| compound | space group | case | method | remark | result |
|---|---|---|---|---|---|
| rock-salt TiC | Fm-3m | Rh on Ti's site | RPBE | not checked against measurements | isotropic principal value of the elastic dipole (positive if it expands the crystal) -0.6 eV |
| clean Cu(111) surface | - | reaction [C4H9S]* + Ru(tmm)(CO)3 → [C4H9S]Ru(tmm)(CO)2* + CO (Ru(tmm)(CO)3 = tricarbonyl(trimethylenemethane)ruthenium) at a full inhibitor layer of diethyl sulfide (bound by Et2S → C4H9S* + ½ H2; 2.7 per nm²), surface cell area 1.48 nm², p = 10 Pa | transition-state theory on r²SCAN+rVV10 | not checked against measurements; an unconfirmed saddle; the separated products may be too high; with estimated vibrations | log10 of the net rate per site in s⁻¹, ignoring competing reactions (150 °C) -15.0; log10 of the net rate per site in s⁻¹, ignoring competing reactions (250 °C) -12.2; log10 of the net rate per site in s⁻¹, ignoring competing reactions (350 °C) -10.4 |
| reaction Al(CH3)3* → Al(CH3)2* + CH3* on Al/Ni-terminated NiAl(110) precovered with 3.2 CH2CHCH2 per nm² | - | in-plane cell area 0.94 nm² | harmonic transition-state theory on optB88-vdW//rev-vdW-DF2 | the same calculation in rev-vdW-DF2 missed its lab check on clean surfaces' barriers; the saddle has no imaginary mode on a rigid slab; may be too fast, as any rise to the separated fragments isn't counted | log10 of the forward rate constant in s⁻¹ (200 °C) 7.2; log10 of the forward rate constant in s⁻¹ (300 °C) 7.9; log10 of the forward rate constant in s⁻¹ (400 °C) 8.4; log10 of the reaction probability per collision from the gas (300 °C, if the layer doesn't block it) -5.2 |
| amorphous In-Ga-Zn-O (In:Ga:Zn = 3:1:1) | - | O atom (neighbours Ga at 1.91 Å (which has 5 O), Zn at 1.98 Å (4 O), Zn at 2.06 Å (5 O), In at 2.08 Å (6 O); 3.38 Å from the defect) at an O vacancy (charge 0; the missing O was bonded to 2 In and 1 Zn; nearest metals In at 1.7 Å, Zn at 1.8 Å, In at 1.9 Å, In at 3.3 Å and Zn at 3.3 Å) | r2SCAN meta-GGA | not checked against measurements; a learned potential made the glass; it may ionize in a larger cell; includes a lasting rearrangement of the glass; with the core hole its sign may differ | initial-state O 1s binding-energy shift (relative to its element's mean in the defect-free film) 0.41 eV; initial-state O 1s binding-energy shift (relative to the same atom without the defect) -0.41 eV |
| gas-phase ion-pair formation e⁻ + tBuCOOH → (CH3)3CCO2⁺ (as loosely held pieces) + H⁻ + e⁻ | - | parent molecule: pivalic acid | CCSD(T)//ωB97X-D3(BJ) | not checked against measurements | thermochemical threshold energy at 0 K 9.70 eV |
| tetragonal (P42/nmc) ZrO2 with Al on 6.25% of the cation sites and compensating vacancies on 1.56% of the O sites | - | clamped to the polar phase's (111) plane at -2% biaxial strain, in its own lowest orientation, one quasi-random Zr30Al2O63 cell | DFT (PBEsol) | the same calculation in r2SCAN+rVV10 missed its lab check | mean static permittivity (at fixed strain) 53.7; static permittivity normal to the film (at fixed strain, with its fourfold axis at about 55° to the film's normal) 75.0; lowest principal static permittivity (at fixed strain) 20.6; middle principal static permittivity (at fixed strain) 41.4; highest principal static permittivity (at fixed strain) 99.2 |
| slab model of the monoclinic Hf0.5Zr0.5O2 (010) surface (P21/c, free-standing, 6 cation layers) | - | alternating Hf and Zr planes, 2 O per surface per 27 Å² cell replaced by 2 F each | r²SCAN+rVV10 | the same calculation in HSE06 missed its lab check; the k-mesh can miss a band edge | ionisation energy (from the bulk band edge, mean of both faces) 9.05 eV |
| elementary step MoOF* + * → MoO* + F* on Mo(110) | - | - | harmonic transition-state theory on rev-vdW-DF2 | this method missed its lab check on barriers | log10 of the forward rate constant in s⁻¹ (200 °C) 4.3; log10 of the forward rate constant in s⁻¹ (300 °C) 5.7; log10 of the forward rate constant in s⁻¹ (400 °C) 6.7; log10 of the backward rate constant in s⁻¹ (300 °C, per site at unit coverages) 10.5 |
| β-Si3N4 (0001) with surface densities of 6.0 nm⁻² for NH2 and 6.0 nm⁻² for NH | - | N atom (in C10H24N3W; bonded to 2 C and W) of the adsorbed product of the step N-H* + W(NtBu)2(NMe2)2 → N-W(NtBu)2(NMe2)* + HNMe2, coverage = 0.67/nm2 | r²SCAN ΔSCF on r²SCAN+rVV10 geometries | its lab check passed, but had no case like this; the product may have lower forms | core-level N 1s binding energy (from the vacuum level of the adsorbate-free surface, calibrated to one measured line) 402.55 eV; core-level N 1s binding-energy shift (relative to the substrate's own line) 2.13 eV; initial-state part of the N 1s shift (relative to the substrate's own line) 2.02 eV; final-state (screening) part of the N 1s shift (relative to the substrate's own line) 0.11 eV |
| wurtzite AlN | P63mc | interstitial O atom, direction-averaged, q = -2, n_def = 1e20 cm⁻³, carrier-phonon scattering not included | HSE06 (partly with r²SCAN force constants) + T-matrix and Boltzmann transport | the same calculation in r2SCAN missed its lab check on dopants that give free carriers; the defect's scattering is probably a little low | lattice thermal conductivity at 300 K (with only the defect's force-constant change, as if it had no mass) 124 W/(m K) |
| amorphous In-Ga oxide (In:Ga = 1:5) | - | O atom (bonded to 1 In and 2 Ga; 2.70 Å from the defect) at an O vacancy holding one H (charge -1; as H on metal; the missing O was bonded to 3 Ga; nearest metals Ga at 1.9 Å, Ga at 2.0 Å, Ga at 2.6 Å, Ga at 3.2 Å and Ga at 3.4 Å) | HSE06 on r²SCAN geometries | such values missed their lab check; a learned potential made the glass; metals trap two of the electrons, and in HSE06 such forms are almost never as stable as charge +1 | quadrupole coupling C_Q of ¹⁷O 5.11 MHz |
| quartz (SiO2) | P3221 | P-for-O substitution | HSE06 hybrid DFT | not checked against measurements | zero phonon line (hole capture at charge -1) 4.90 eV; relaxation energy (hole capture at charge -1) 1.05 eV; mean phonon energy (hole capture at charge -1) 90 meV; lower bound on the Huang Rhys factor (hole capture at charge -1) 11.6; classical barrier to nonradiative capture (hole capture at charge -1) 3.55 eV; emission peak if radiative (hole capture at charge -1) 3.85 eV |
| a-InGaZnO4 | - | In atom (neighbours O at 2.06, 2.13, 2.17, 2.19, 2.21 and 2.43 Å; nearest metal Ga at 3.02 Å; 4.19 Å from the defect) at an O vacancy (charge +1; the missing O was bonded to 1 Ga and 3 Zn; nearest metals Ga at 1.6 Å, Zn at 2.0 Å, Zn at 2.7 Å, Zn at 2.8 Å and Ga at 3.6 Å) | LAK on r²SCAN geometries | not checked against measurements; a learned potential made the glass; the isotropic part lacks core polarization; this form is never the stable one in HSE06 | isotropic ¹¹⁵In hyperfine coupling 18.3 MHz; principal ¹¹⁵In hyperfine value (smallest in size) 17.0 MHz; principal ¹¹⁵In hyperfine value (middle in size) 17.5 MHz; principal ¹¹⁵In hyperfine value (largest in size) 20.5 MHz |
| free-standing (110) film of 8 cation layers cut from zinc blende (F-43m) ZnO | - | 4.5 x 4.5 x 4.5 Å reference cell for hkl, uncovered surfaces | r²SCAN+rVV10 | not checked against measurements | polar displacement of the cations relative to the anions in the film's middle (in-plane magnitude) 0.022 Å; polar displacement of the cations relative to the anions in the film's middle (out-of-plane magnitude) 0.000 Å |
| Cl atom elimination upon electron attachment to isolated SnCl2(NH3) yielding SnCl(NH3)⁻ as fragments held weakly together | - | - | ωB97M-V//ωB97X-D3(BJ) | not checked against measurements | thermochemical threshold energy at 0 K 3.28 eV |
| P substituting for one Nb atom at a depth of 3.3 Å in Si-terminated NbSi2(10-12) | - | P does not stay on-site when relaxed | rev-vdW-DF2 | this method missed its lab check on pure metals; metastable, as a structure with a displaced host atom lies lower | substitution energy (P taken from gaseous PH3 minus 3/2 H2, Nb returned to solid Nb) 2.99 eV |
| electron ionization of gaseous B(OH)2 with neutral loss of B(OH) to leave OH⁺ and 2 free electrons | - | - | CCSD(T)//ωB97X-D3(BJ) | not checked against measurements | thermochemical threshold energy at 0 K 17.02 eV |
| an O vacancy near the interface of amorphous HfO2 on amorphous Al2O3 | - | 5.0 Å into the amorphous Al2O3 from interface 1, total charge +1, reaction: H in the O vacancy → the vacancy + H on a nearby anion | HSE06 hybrid DFT | one path at one site in one model; not checked against measurements | forward barrier 2.83 eV |
| perovskite-type BaTiO3 in which silicon replaces 1 of the titanium atoms in 8 formula units | - | sp. gr. R3m, zero applied stress, pseudo-cubic basis with c ≥ b ≥ a | DFT-LDA | the same calculation in r2SCAN+rVV10 missed its lab check; functionals give different space groups; the cell is polar, so this may be a frozen ferroelectric's response | soft-mode frequency along a 132 cm-1; soft-mode frequency along b 132 cm-1; soft-mode frequency along c 132 cm-1; soft-mode share of the ionic permittivity along a 0.67; soft-mode share of the ionic permittivity along b 0.67; soft-mode share of the ionic permittivity along c 0.67 |
| InP(110) (clean surface) | - | surface In atom (bonded to 3 P, and to F of the adsorbate; 0.3 Å below the adsorbate-free surface's top heavy atom) beside reacted XeF2 (split into Xe (with no bond to the surface), F (on P) and F (on In)), coverage = 0.68/nm2 | r²SCAN ΔSCF on r²SCAN+rVV10 geometries | its lab check passed, but had no case like this; its calibration, in a metal, may not carry over; other products may be lower | core-level In 3d5/2 binding energy (from the vacuum level of the adsorbate-free surface, calibrated to one measured line) 449.02 eV |
| RuAl(110) (clean surface) | - | surface Al atom (bonded to 6 Ru and 2 Al, and to O of the adsorbate; level with the adsorbate-free surface's top heavy atom) beside reacted MoO2Cl2 (split into Cl2MoO (on Al and Ru) and O (on Al and Ru)), coverage = 1.00/nm2 | r²SCAN ΔSCF on r²SCAN+rVV10 geometries | its lab check passed, but had no case like this; its calibration, in a metal, may not carry over; other products may be lower | core-level Al 2p3/2 binding energy (from the Fermi level, calibrated to one measured line) 72.06 eV |
| polar Pca2₁ Hf0.5Zr0.5O2 containing Sc on 12.5% of cation sites together with compensating O-site vacancies on 3.12% of O sites | - | (001) film, 0% biaxial strain, Hf14Zr14Sc4O62 SQS cell, single domain, axis 1 = long axis, axis 3 ∥ P (fluorite reference) | DFT (PBEsol) | not checked against measurements; functionals disagree widely | piezoelectric constant d33,f of a clamped film (along its normal) -1.47 pm/V |
| clean β-Ga2O3(010) slab | - | Cl atom (bonded to 2 Ga of the surface) of the adsorbed product of the step MoO2Cl2 → MoO2Cl* + Cl*, coverage = 0.73/nm2 | r²SCAN ΔSCF on r²SCAN+rVV10 geometries | not checked against measurements; the surface is metastable, as it has a lower form; the product may have lower forms | core-level Cl 2p3/2 binding-energy shift (relative to Cl bonded to Mo in gaseous MoO2Cl2) -1.10 eV; initial-state part of the Cl 2p3/2 shift (relative to Cl bonded to Mo in gaseous MoO2Cl2) 0.13 eV; final-state (screening) part of the Cl 2p3/2 shift (relative to Cl bonded to Mo in gaseous MoO2Cl2) -1.23 eV |
| the reaction Mo((CH3)3CN)(NH3)* → Mo((CH3)3CN)* + NH3* on Mo/N-terminated β-Mo2N(001) | - | - | r²SCAN+rVV10//rev-vdW-DF2 | the same calculation in rev-vdW-DF2 missed its lab check | activation barrier from the adsorbed reactant 0.73 eV |